Calculations on Ti2CuGe (P4/mmm, No. 123) (+0.5% biaxial strain parallel to (001)) with PET-OMat-S (machine-learned potential) yield an energy relative to the unstrained cell of 0.245 meV/atom and a mean in-plane stress, positive in tension of 0.514 GPa.